First-principles data

* Cs2Co3FeTe4 in P1, (102) surface: DFT-r2SCAN γ_surf 0.2 J m⁻²
* (100) zircon-type PrVO4 surface: DFT-r2SCAN γ_surf 0.6 J m⁻²
* AlSi3C3N in P3m1, (11-20) surface: DFT-r2SCAN γ_surf 2.9 J m⁻²
* (101) Zn11Sn3Ge4Sb2Te10 surface in I-4m2: r2SCAN+rVV10 γ_surf 0.6 J m⁻²
* (301) GaTi4SbO12 surface in P2/m: DFT-r2SCAN γ_surf 0.9 J m⁻²
* (10-10) Fe3Ni17Ge4 surface in P-62m: DFT-r2SCAN γ_surf 2.0 J m⁻²
* (100) Fe4Co3Ni surface in P2/m: DFT-r2SCAN γ_surf 2.5 J m⁻²
* (31-3) InAl3N4 surface in Cm: DFT-r2SCAN γ_surf 2.0 J m⁻²
* (331) TiPd2Zn surface in Fm-3m: DFT-PBEsol (remark: perhaps lowered by a distortion) γ_surf 1.8 J m⁻²
* (100) ZrNb3Mn8 surface in Cm: DFT-r2SCAN γ_surf 2.1 J m⁻²
* (101) Fr4Sr3CaBi4 surface in Pm: r2SCAN+rVV10 γ_surf 0.4 J m⁻²
* (20-21) WRe2Os2C2 surface in P63/mmc: DFT-r2SCAN γ_surf 3.7 J m⁻²
* Mn3Sn in Pm-3m, (111) surface: DFT-r2SCAN γ_surf 1.1 J m⁻²
* HfFeP in Pnma, (112) surface: DFT-r2SCAN γ_surf 1.8 J m⁻²
* (114) Sr2PbTeSe2 surface in I4/mmm: r2SCAN+rVV10 γ_surf 0.6 J m⁻²
* Ti5O7 in C2/m, (010) surface: DFT-r2SCAN γ_surf 1.1 J m⁻²
* (101) YCoSi2 surface in Cmcm, nonmagnetic calculation: DFT-r2SCAN γ_surf 1.6 J m⁻²
* (010) AgMo2AsS3 surface in Pm: r2SCAN+rVV10 γ_surf 1.3 J m⁻²
* (10-10) Ca3SiO5 surface in P63mc: DFT-r2SCAN γ_surf 1.3 J m⁻²
* (111) Li6NI3 surface in Fm-3m: DFT-r2SCAN γ_surf 0.1 J m⁻²
* (111) CaMgAg2Bi2 surface in P21/m: r2SCAN+rVV10 γ_surf 0.7 J m⁻²
* (51-2) CuCdAlTe3 surface in Cm: r2SCAN+rVV10 γ_surf 0.5 J m⁻²
* (010) WFe5P3 surface in Amm2: DFT-r2SCAN γ_surf 1.4 J m⁻²
* (010) Co2Ni6Cu2H5 surface in Cmmm: DFT-r2SCAN γ_surf 1.2 J m⁻²
* (312) ZrNbCo4Sn2 surface in P4/mmm: r2SCAN+rVV10 γ_surf 2.4 J m⁻²
* (11-21) Mg2SiO4 surface in P-3m1: DFT-r2SCAN (remark: perhaps lowered by a distortion) γ_surf 1.7 J m⁻²
* TlGaAs2 in I-42d, (101) surface: r2SCAN+rVV10 γ_surf 0.6 J m⁻²
* (110) Tl2Sn2S3 surface in I213: r2SCAN+rVV10 γ_surf 0.3 J m⁻²
* (101) NiTh5N4 surface in Cmcm, nonmagnetic calculation: DFT-r2SCAN γ_surf 1.3 J m⁻²
* La2Be2GaGe in P63mc, (10-13) surface: DFT-r2SCAN γ_surf 1.2 J m⁻²
* Hf4N3 in R3m, (10-17) surface: DFT-r2SCAN γ_surf 1.9 J m⁻²
* (11-2) Ag3In(PO4)2 surface in C2/m: DFT-r2SCAN γ_surf 0.6 J m⁻²